Simulation summary

Calculations on the aqueous [WCl2(OH)2(H2O)2] complex (spin-1 octahedral complex) with B3LYP-D4/C-PCM with no outer waters yield an O-H bond distance (most positive H) of 0.973 Å, a zero-point energy (ZPE) of 204.0 kJ mol⁻¹ and a CN_W of 6.

Calculations on the aqueous [Co(C6H6O7)(H2O)3]⁺ ion (octahedral, singlet, ligand bound by 1 alcohol OH and 2 carboxyl O, protonated at carboxyl O and coordinated alcohol O; ligand, in any protonation state: citrate) with B3LYP-D4/C-PCM with no outer waters (remark: a species may have a lower form) yield an O-H bond distance (most positive H) of 0.974 Å, a zero-point energy (ZPE) of 552.6 kJ mol⁻¹ and a CN_Co of 6.

Calculations on aqueous [VF3(OH)(H2O)2]⁻ (distorted octahedral, triplet) with B3LYP-D4/C-PCM with no outer waters yield an O-H bond distance (most positive H) of 0.971 Å, a zero-point energy (ZPE) of 175.1 kJ mol⁻¹ and a CN_V of 6.

Calculations on [Co(CH2N5)2(OH)(H2O)]⁻(aq) (tetrahedral, quartet, ligand bound by 2 ring N; ligand, in any protonation state: 5-aminotetrazolate) with B3LYP-D4/C-PCM with no outer waters yield an O-H bond distance (most positive H) of 0.972 Å, a zero-point energy (ZPE) of 375.0 kJ mol⁻¹ and a CN_Co of 4.